DFT results

We ran Boltzmann equation in r2SCAN on Al4SiO8 (space group C2/m) (temperature: 900) and found that its mean lattice thermal conductivity at 900 K by the Boltzmann equation in r2SCAN is 8.28 W/(m K), its lattice thermal conductivity in its worst direction at 900 K by the Boltzmann equation in r2SCAN is 5.37 W/(m K), its ratio of the best direction's lattice thermal conductivity to the worst's at 900 K by the Boltzmann equation in r2SCAN is 2.25, its mean width of the phonons, as a share of their frequency, at 900 K by the Boltzmann equation in r2SCAN is 3.94 % and its share of the lattice thermal conductivity that is tunnelling between modes at 900 K by the Boltzmann equation in r2SCAN is 16.07 %.